Calculated properties

[HSE06] F substituting for N in a TiN(001)/monoclinic HfO2(010)/TiN(001) stack carrying 3.7 extra O atoms per nm², interface 1, electrode-side interfacial plane, coordination 5 Ti, 9.4×10^13 cm^-2 (remark: one site in one model; only its sign was checked against measurements): shift of the electron barrier (positive if the effective work function rises) = 0.02 eV
[PBEsol] interstitial boron in an m-HfO2(001) stack contacted on both sides by Ti3AlC(001) electrodes, electrode outer plane, interface 1, 7.5×10¹³/cm² (remark: one site in one model; the oxide holds a little charge at the Fermi level; only its sign was checked against measurements): shift of the electron barrier (positive if the effective work function rises) = 0.07 eV
[r2SCAN] N vacancy in a TiN(001)/amorphous ZrO2/TiN(001) stack with 5.2 more O per nm², interface 1, electrode-side interfacial plane, coordination 5 Ti, 8.6×10^13 cm^-2 (remark: one site in one model; the defect moves or rebonds away from this site; includes another atom's leaving its site; includes a wider rearrangement of the stack; only its sign was checked against measurements): shift of the electron barrier (positive if the effective work function rises) = -0.19 eV
[HSE06] Ru on Al's site in a stack of amorphous Al2O3 between Ru(0001) electrodes, interface #1, 2.0 Å from the electrode's outermost atomic layer, first shell of 3 O and 2 Ru, 10.5×10¹³/cm² (remark: one site in one model; includes a false magnetism of the electrode; only its sign was checked against measurements): shift of the electron barrier (positive if the effective work function rises) = 0.43 eV
[LAK] Al on Pt's site in a stack of monoclinic HfO2(010) between Pt(111) electrodes, electrode surface layer at interface 1, local coordination 1×O + 9×Pt, areal concentration 9.4×10¹³ cm⁻² (remark: one site in one model; run without spin; only its sign was checked against measurements): shift of the electron barrier (positive if the effective work function rises) = -0.02 eV
[PBEsol] O vacancy in an O-enriched stack of monoclinic HfO2(010) between Mo(110) electrodes, 5.6 extra O per nm², interface #2, 1.7 Å from the electrode's outermost atomic layer, first shell of 2 Hf and 2 Mo, 9.4×10¹³/cm² (remark: one site in one model; only its sign was checked against measurements): shift of the electron barrier (positive if the effective work function rises) = -0.05 eV
[LAK] W on Al's site in a stack of amorphous Al2O3 between W(110) electrodes with 6.2 more O per nm², 2.4 Å from the outermost electrode plane at interface 1, site bonded to 4 O, 8.8×10¹³ cm⁻² (remark: one site in one model; includes another atom's leaving its site; another form of the defect shifts it differently; only its sign was checked against measurements): shift of the electron barrier (positive if the effective work function rises) = 0.84 eV
[HSE06] Y-substituted Si site in an a-SiO2 stack with Ru(0001) electrodes on both sides and 1.1 more O per square nanometre, 2.6 Å from the outermost electrode plane at interface 1, site bonded to 4 O, 10.5×10¹³ cm⁻² (remark: one site in one model; another form of the defect shifts it differently; run without spin; only its sign was checked against measurements): shift of the electron barrier (positive if the effective work function rises) = 0.64 eV
[LAK] F on O's site in a stack of amorphous SiO2 between Pt(111) electrodes, 2.2 Å from the electrode's outer plane at interface 1, at a site bonded to 2 Pt + 1 Si, 9.9×10¹³ per cm² (remark: one site in one model; includes a wider rearrangement of the stack; run without spin; only its sign was checked against measurements): shift of the electron barrier (positive if the effective work function rises) = -0.18 eV
[HSE06] interstitial O in a stack of a-Al2O3 between Mo(110) electrodes, O-enriched by 6.2 per nm², interface #2, 1.1 Å from the electrode's outermost atomic layer, 8.9×10¹³/cm² (remark: one site in one model; only its sign was checked against measurements): shift of the electron barrier (positive if the effective work function rises) = 0.44 eV
[PBEsol] Si on Hf's site in a stack of orthorhombic Hf0.5Zr0.5O2 between W(001) electrodes, 1.0 Å from the electrode's outer plane at interface 1, at a site bonded to 6 O, 7.5×10¹³ per cm² (remark: one site in one model; the defect moves or rebonds away from this site; includes a wider rearrangement of the stack; the oxide holds a little charge at the Fermi level; only its sign was checked against measurements): shift of the electron barrier (positive if the effective work function rises) = 0.12 eV
[HSE06] La on Zr's site in a stack of orthorhombic Hf0.5Zr0.5O2 between TiN(111) electrodes with 5.6 more O per nm², 2.9 Å from the electrode's outer plane at interface 2, at a site bonded to 6 O, 6.3×10¹³ per cm² (remark: one site in one model; run without spin; only its sign was checked against measurements): shift of the electron barrier (positive if the effective work function rises) = 0.16 eV
[LAK] interstitial N in a stack of amorphous HfO2 between W(110) electrodes with 6.2 more O per nm², interface #1, 1.3 Å from the electrode's outermost atomic layer, 8.8×10¹³/cm² (remark: one site in one model; includes a wider rearrangement of the stack; only its sign was checked against measurements): shift of the electron barrier (positive if the effective work function rises) = 0.12 eV
[PBEsol] substitutional Al at the Ta site in an amorphous Al2O3 stack between TaN(001) electrodes with 4.8 extra O/nm², electrode surface layer at interface 1, local coordination 5×N + 1×O, areal concentration 8.0×10¹³ cm⁻² (remark: one site in one model; only its sign was checked against measurements): shift of the electron barrier (positive if the effective work function rises) = -0.02 eV
[LAK] H_O substitution in the Mo(110)/amorphous SiO2/Mo(110) sandwich containing 1.8 extra O per nm², interface #1, 1.1 Å from the electrode's outermost atomic layer, first shell of 2 Mo and 1 Si, 8.9×10¹³/cm² (remark: one site in one model; the defect moves or rebonds away from this site; includes a wider rearrangement of the stack; only its sign was checked against measurements): shift of the electron barrier (positive if the effective work function rises) = 0.16 eV
[HSE06] interstitial oxygen in an amorphous Ta2O5 stack between TiN(001) electrodes, interface #2, 1.9 Å from the electrode's outermost atomic layer, 8.6×10¹³/cm² (remark: one site in one model; only its sign was checked against measurements): shift of the electron barrier (positive if the effective work function rises) = 0.07 eV